Calculated properties

With DFT (PBE), we obtain for the La-Zn-Ga compound LaZnGa (P63mc, hexagonal) a ΔE_f of -0.56 eV per atom. Calculations on yttrium hafnium boride (YHfB8) (Cmmm, orthorhombic) with DFT (r2SCAN) yield a ΔE_f of -0.48 eV per atom. Calculations on CsSO3F (Cc, monoclinic) with hybrid DFT (HSE06) yield a ΔE_f of -1.92 eV per atom. With hybrid DFT (HSE06), we obtain for SrTaBO5 (C2/c, monoclinic) a ΔE_f of -2.85 eV per atom. With DFT (r2SCAN), we obtain for bismuth iron oxide (BiFeO3) (Pcca, orthorhombic) a ΔE_f of -1.48 eV per atom. With DFT (r2SCAN), we obtain for rubidium iridium fluoride (RbIrF8) (C2, monoclinic) a ΔE_f of -1.73 eV per atom. Calculations on YHfSe2F3 (Imm2, orthorhombic) with DFT (r2SCAN) yield a ΔE_f of -3.02 eV per atom. With DFT (PBE), we obtain for titanium gallium nitride (Ti2GaN) (P63/mmc, hexagonal) a ΔE_f of -1.21 eV per atom. Calculations on PbGeBr6 (R-3, rhombohedral) with rev-vdW-DF2 yield a ΔE_f of -0.56 eV per atom. Calculations on lithium beryllium arsenide (LiBeAs) (R3m, rhombohedral) with DFT (r2SCAN) yield a ΔE_f of -0.54 eV per atom. Calculations on lead lanthanum oxide (Pb2La2O7) (Cmc21, orthorhombic) with DFT (r2SCAN) yield a ΔE_f of -2.19 eV per atom. With r2SCANh, we obtain for LiAs5O12 (P21/m, monoclinic) a ΔE_f of -1.32 eV per atom. Calculations on RbGeBr3 (I4/mcm) with r2SCAN+rVV10 yield a ΔE_f of -1.17 eV per atom. With DFT (r2SCAN), we obtain for SrBeGe (P63/mmc) a ΔE_f of -0.45 eV per atom. With DFT (r2SCAN), we obtain for PrSbTe (P4/nmm, tetragonal) a ΔE_f of -1.39 eV per atom. With r2SCAN+rVV10, we obtain for nickel scandium bromide (NiSc7Br12) (R-3, rhombohedral) a ΔE_f of -1.70 eV per atom.